## Ir$_{2}$CoFe$_{13}$ [P4/mmm, tetragonal]
LDA results
remark: doubtful: it includes the strain energy of another functional's geometry
mixing energy relative to Fe$_{13}$Ir$_{3}$ and Fe$_{13}$Co$_{3}$ in the P4/mmm structure: -3.063 meV/atom